First-principles data

Tl₂Cr₃O₁₂ (space group R3̄), (011̄2) facet, on: cation by r2SCAN+U -> adsorption energy of H2O on a metal or metalloid ion -0.94 eV, adsorption energy of NH3 on a metal or metalloid ion -1.50 eV, adsorption energy of H2O on a metal or metalloid ion less that of NH3 0.56 eV
CoMn₂AuO₆ (space group C2/m), (133̄) facet, on: cation by r2SCAN+U -> adsorption energy of H2O on a metal or metalloid ion -1.00 eV, adsorption energy of NH3 on a metal or metalloid ion -1.38 eV, adsorption energy of H2O on a metal or metalloid ion less that of NH3 0.38 eV
Ce7Y2Pt2Pa2O24 (space group Immm), (123) surface, on: cation by r2SCAN+U (remark: with the H2O split) -> adsorption energy of H2O on a metal or metalloid ion -1.87 eV, adsorption energy of H2O on a metal or metalloid ion less that of NH3 0.51 eV
CrTiTaO₆ (space group Cmm2), (100) facet, on: cation by r2SCAN+U -> adsorption energy of H2O on a metal or metalloid ion -1.32 eV, adsorption energy of NH3 on a metal or metalloid ion -1.73 eV, adsorption energy of H2O on a metal or metalloid ion less that of NH3 0.41 eV
Ti₂SiO₅ (space group I4₁/amd), (001) facet, on: cation by r2SCAN+U -> adsorption energy of H2O on a metal or metalloid ion -1.10 eV, adsorption energy of NH3 on a metal or metalloid ion -1.16 eV, adsorption energy of H2O on a metal or metalloid ion less that of NH3 0.06 eV
LaMn₂AuTe₂O₁₂ (space group C2/c), (001) facet by r2SCAN+U -> adsorption energy of H2O on a metal or metalloid ion -1.24 eV, adsorption energy of NH3 on a metal or metalloid ion -1.97 eV, adsorption energy of H2O on a metal or metalloid ion less that of NH3 0.73 eV
monoclinic WO₃ (space group P2₁/c), (001) facet, on: cation by r2SCAN+U -> adsorption energy of H2O on a metal or metalloid ion -0.99 eV, adsorption energy of NH3 on a metal or metalloid ion -1.28 eV, adsorption energy of H2O on a metal or metalloid ion less that of NH3 0.29 eV
PtTi₁₅O₃₂ (space group I4̄m2), (101) facet, on: cation by r2SCAN+U -> adsorption energy of H2O on a metal or metalloid ion -1.03 eV, adsorption energy of NH3 on a metal or metalloid ion -1.24 eV, adsorption energy of H2O on a metal or metalloid ion less that of NH3 0.21 eV
MgCoCrO₄ (space group P4₁22), (110) facet by r2SCAN -> adsorption energy of H2O on a metal or metalloid ion -0.90 eV, adsorption energy of CO on a metal or metalloid ion -1.09 eV, adsorption energy of CO on a metal or metalloid ion less that of H2O -0.19 eV
Ag2MnTeO6 (space group P-31c), (0001) surface, on: cation by r2SCAN+U -> adsorption energy of H2O on a metal or metalloid ion -0.66 eV, adsorption energy of NH3 on a metal or metalloid ion -0.86 eV, adsorption energy of H2O on a metal or metalloid ion less that of NH3 0.20 eV
HfTi₂O₆ (space group C2/m), (110) facet, on: cation by r2SCAN -> adsorption energy of H2O on a metal or metalloid ion -1.32 eV, adsorption energy of NH3 on a metal or metalloid ion -1.51 eV, adsorption energy of H2O on a metal or metalloid ion less that of NH3 0.19 eV
VO (space group Pmmn), (010) facet, on: cation by r2SCAN+U -> adsorption energy of H2O on a metal or metalloid ion -0.71 eV, adsorption energy of NH3 on a metal or metalloid ion -0.80 eV, adsorption energy of H2O on a metal or metalloid ion less that of NH3 0.09 eV
ecandrewsite (ZnTiO₃), (0001) facet, on: cation, u: Ti 0 by r2SCAN+U with 0 eV on Ti -> adsorption energy of H2O on a metal or metalloid ion -0.82 eV, adsorption energy of NH3 on a metal or metalloid ion -1.10 eV, adsorption energy of H2O on a metal or metalloid ion less that of NH3 0.28 eV
HgMnGe₂Te₂O₁₂ (space group P3̄), (0001) facet, on: cation by r2SCAN+U -> adsorption energy of H2O on a metal or metalloid ion -1.14 eV, adsorption energy of NH3 on a metal or metalloid ion -1.51 eV, adsorption energy of H2O on a metal or metalloid ion less that of NH3 0.37 eV
La₄NiO₈ (space group Cmmm), (110) facet by r2SCAN+U (remark: with the H2O split) -> adsorption energy of H2O on a metal or metalloid ion -1.46 eV, adsorption energy of CO on a metal or metalloid ion less that of H2O 1.07 eV
Ti₉GeO₂₀ (space group I4̄), (121) facet, on: cation by r2SCAN+U -> adsorption energy of H2O on a metal or metalloid ion -0.97 eV, adsorption energy of NH3 on a metal or metalloid ion -1.24 eV, adsorption energy of H2O on a metal or metalloid ion less that of NH3 0.27 eV